formula; symmetry; system; method; theoretical band gap [eV]; experimental value
orthorhombic CaGe; Cmcm, orthorhombic; -; DFT-LDA; 0.0; -
orthorhombic HfTiO4; Cmmm, orthorhombic; -; GW (G₀W₀@PBE); 3.6; HfTiO4 (orthorhombic, Pbcn): optical gap = 3.42 eV (film, annealed, indirect allowed transition, XPS Hf:Ti 0.38:0.62, optical absorption)
orthorhombic In2AlGaP3As; Pmm2, orthorhombic; at 2 GPa; r²SCAN; 1.6; -
GeSb2Se2Te2; -; sheet; WC; 0.4; -
orthorhombic La2Co2GaAs; Imm2, orthorhombic; -; GGA-PBEsol; 0.0; -
hexagonal Mo3InSe3; P63/m, hexagonal; -1.5% uniaxial strain parallel to [11-20]; GGA-PBE; 0.0; unstrained Mo3InSe3 (P63/m): band gap = 0 eV (a metal, no gap)
Ge3Si; P3m1; -1.5% biaxial strain in the (0001) plane; B3PW91; 1.1; -
orthorhombic SnGe2O6; C222, orthorhombic; lattice parameters set to SnSi2O6 values; HSE06@PBE; 4.8; -